Task: estimate the r²SCAN with HSE06 band edges result for Na on the Ti site in rutile (TiO$_2$) (under the most favorable growth conditions for the defect) (remark: further charges may be stable).
Answer: midgap formation energy 1.92 eV